First-principles data

Within r²SCAN+rVV10, W(NtBu)2(NMe2)2 adsorbed on α-cristobalite SiO2(101) with 4.9 single silanols per nm² (coverage 0.61 per nm², intact) (remark: this method missed its lab check) is found to have an adsorbate binding energy E$_b$ (more negative = stronger binding) of -1.10 eV.